Calculated properties

formula  space group  system  method  wavenumber of the lowest-lying optical phonon at the Brillouin zone centre (negative if imaginary) [cm-1]
trigonal PbCdSSe  P3m1  in the unit cell of CdHgSSe  PET-OMAD-S+D3(BJ) (machine-learned potential)  -48.64
monoclinic SnSi2CO8  C2  -  MACE-MPA-0+D3(BJ) (machine-learned potential)  118.7
hexagonal BAlN2  P-6m2  -  PBEsol  -670.4
rhombohedral ordered Ge0.25Si0.75  R3m  +1.5% (0001) biaxial strain  PBEsol  89.93
NaLiFe2P2  P4mm  -  MACE-MPA-0 (machine-learned potential)  166.9
tetragonal Zn3Ba2As2O2  I4/mmm  -  SevenNet-0 (machine-learned potential)  52.36
rhombohedral zinc silicon nitride (ZnSiN2)  R3m  -  LDA  168.5
InGa3N4  P-4m2  +1.2% biaxial strain in the (001) plane  SevenNet-l3i5 (machine-learned potential)  109.8
tetragonal AlScLa2S6  P4/mmm  -  SevenNet-l3i5+D3(BJ) (machine-learned potential)  -114.7
monoclinic InGa3As3Sb  Cm  -  PET-OMat-S+D3(BJ) (machine-learned potential)  40.42
rock-salt scandium mononitride  -  -2% (001) biaxial strain  PBEsol  251.5
GeSb2Se2Te2  -  atomically thin sheet  PET-OMat-S (machine-learned potential)  25.86
L12 Ni3Pt  -  -  PET-OMat-S (machine-learned potential)  152.9
tetragonal AlCoAg2  P4/mmm  at a pressure of 4 GPa  PET-OMAD-S (machine-learned potential)  107.4
bismuth telluride iodide (BiTeI)  -  atomically thin sheet, -0.75% equibiaxial in-plane strain  PBE  59.47
orthorhombic ZnBe3O4  Amm2  under uniaxial strain of +2.25% in the [010] direction, other dimensions fixed  MACE-MPA-0 (machine-learned potential)  114.6